First-principles data

Calculations on orthorhombic TeSeO4 [Pmc21] with rVV10 (remark: doubtful: the cell and its end members may not have kept one structure) yield an energy of mixing ΔE_mix (reference states: SeO2 and TeO2, both in space group Pmc21) of -3.564 meV/atom.